First-principles data

crystal & symmetry & case & functional & remark & p-projected spin magnetization within the atom's PAW sphere [electrons] \\
\hline
alpha-Al2O3 & R-3c & Hf on Al's site next to Zn on Al's site, charge +1, spin 1/2, about C1 symmetry, nucleus: O with 3 Al at 1.88 to 1.99 Å and 1 Zn at 1.95 Å, with the most spin & HSE06 hybrid DFT & HSE06, which gave the structure, may spread the hole too far & 0.344 \\